Calculated properties

Rb$_3$SbS$_3$ in P2$_1$3 by DFT-HSE06 => calculated band gap 3.57 eV